We ran hybrid DFT (HSE06) on AuCuNi2(100) in I-4m2 (d_slab = 5.5 Å) (remark: doubtful: it includes the strain energy of another functional's geometry) and found that its surface energy is 1.06 J/m².
We ran DFT-LDA on MoSi2(001) in Pnma (d_slab = 8.4 Å) (remark: doubtful: it includes the strain energy of another functional's geometry) and found that its surface energy is 3.02 J/m².